Simulation summary

formula	symmetry	theory	result
V5Se4	I4/m, no. 87	PBEsol	density 6.87 g/cm³; energy above competing phases -24 meV/atom; states at Fermi level 0.70 per eV per atom
Ba4As3	I-43d, no. 220	r²SCAN	volume 35.6 Å³/atom
Pb5Te4Se	I4/mmm, no. 139	r2SCAN+rVV10	volume 33.2 Å³/atom
LiTc3As2	C2/m, no. 12	r²SCAN	formation energy -0.34 eV/atom